Simulation summary

According to DFT-r2SCAN, MnP-type PtGe has an unscreened plasma frequency of 4.5 eV, an rms Fermi velocity of 0.74 ×10⁶ m/s, a N(EF) for both spins of 0.23 per eV per atom, a λ of 0.37, an electron-phonon coupling parameter for transport of 0.39 and a median phonon energy weighted by α_tr²F(ω)/ω of 9.7 meV.
At the DFT-r2SCAN level, B2 Nb3 Ru5 (P4/mbm, No. 127) shows an unscreened plasma frequency of 2.7 eV, an rms Fermi velocity of 0.43 ×10⁶ m/s, a N(EF) for both spins of 0.20 per eV per atom, a λ of 0.51, an electron-phonon coupling parameter for transport of 0.88 and a median phonon energy weighted by α_tr²F(ω)/ω of 12 meV.
According to DFT-r2SCAN, permingeatite (Cu₃SbSe₄) has a Drude plasma frequency in the a direction of 1.9 eV and a plasma energy along the c axis of 1.5 eV.
At the DFT-r2SCAN level, ZrTi7N8 (Fm-3m) shows an unscreened plasma frequency of 7.2 eV, an rms Fermi velocity of 0.69 ×10⁶ m/s, an ω_log of 31 meV, a ħω̄_2 of 39 meV, an EPC constant λ × second moment of the phonon energy ⟨ω²⟩ of 1200 meV² and a phonon energy ħω where cumulative λ(ω) reaches λ/2 of 28 meV.